{"formula": "NbMoSe3Te", "sg": "P3m1", "case": "neutral Se vacancy (site 2 of 3), under +0.8% of biaxial strain in the (0001) plane (on the ordered crystal's own axes), 24-atom cell", "xc": "DFT (LDA)", "remark": "doubtful", "DOS within ~0.4 eV of EF [states/eV per atom]": 0.338}
{"formula": "rhombohedral Bi3Se4", "sg": "R-3m, no. 166", "case": "selenium-site sulfur (6-fold site), 25% S", "xc": "vdW-DF-cx", "remark": "doubtful", "DOS within ~0.4 eV of EF [states/eV per atom]": 0.332}
{"formula": "rhombohedral ordered CdS0.5Se0.5", "sg": "R-3m, no. 166", "case": "neutral interstitial hydrogen, 28-atom cell", "xc": "DFT-PBEsol", "DOS within ~0.4 eV of EF [states/eV per atom]": 0.075}
{"formula": "rhombohedral Co3IrW2", "sg": "R-3m, no. 166", "xc": "rVV10", "DOS within ~0.4 eV of EF [states/eV per atom]": 1.371}
{"formula": "trigonal MoS2Se2Ta", "sg": "P3m1, no. 156", "case": "selenium-site antimony (next to 3 Mo), 1 in 8", "xc": "rev-vdW-DF2", "remark": "doubtful", "DOS within ~0.4 eV of EF [states/eV per atom]": 0.529}
{"formula": "orthorhombic Al6Cu5Ir", "sg": "Pmmm, no. 47", "xc": "DFT-PBEsol", "DOS within ~0.4 eV of EF [states/eV per atom]": 0.237}
{"formula": "orthorhombic Si3Ta5", "sg": "Fmmm, no. 69", "xc": "DFT-r2SCAN", "DOS within ~0.4 eV of EF [states/eV per atom]": 0.344}
{"formula": "tetragonal ordered Al0.75In0.25", "sg": "I4/mmm, no. 139", "case": "indium-site lead, 1 in 9", "xc": "DFT-PBEsol", "remark": "doubtful", "DOS within ~0.4 eV of EF [states/eV per atom]": 0.391}
{"formula": "orthorhombic SSc", "sg": "Immm, no. 71", "case": "under -0.75% of biaxial strain in the (110) plane", "xc": "DFT-PBE", "DOS within ~0.4 eV of EF [states/eV per atom]": 0.509}
{"formula": "orthorhombic ordered Hf0.5Ti0.5Si2", "sg": "Amm2, no. 38", "case": "silicon-site gallium (site 3 of 4), 25% Ga", "xc": "revPBE", "DOS within ~0.4 eV of EF [states/eV per atom]": 0.303}
{"formula": "gamma-TiCu", "sg": "P4/nmm", "xc": "DFT-PBE", "DOS within ~0.4 eV of EF [states/eV per atom]": 0.623}
{"formula": "orthorhombic ordered Ta0.5Nb0.5WSe4", "sg": "Pmm2, no. 25", "case": "neutral niobium-on-tungsten antisite defect (site 2 of 2), 24-atom cell", "xc": "DFT (LDA)", "remark": "doubtful", "DOS within ~0.4 eV of EF [states/eV per atom]": 0.521}
{"formula": "NbSnPtSe4S2", "case": "sheet", "xc": "SCAN", "remark": "doubtful", "DOS within ~0.4 eV of EF [states/eV per atom]": 0.357}
{"formula": "monoclinic GeSiW", "sg": "Cm, no. 8", "xc": "DFT-PBEsol", "DOS within ~0.4 eV of EF [states/eV per atom]": 0.195}
{"formula": "tetragonal AsCuMg", "sg": "P4/nmm, no. 129", "case": "arsenic-site carbon, 1 in 8", "xc": "PBE+D3(BJ)", "DOS within ~0.4 eV of EF [states/eV per atom]": 0.155}
{"formula": "tetragonal B2CNi2Y", "sg": "I4/mmm, no. 139", "case": "nickel-site copper, 25% Cu", "xc": "DFT (LDA)", "DOS within ~0.4 eV of EF [states/eV per atom]": 0.447}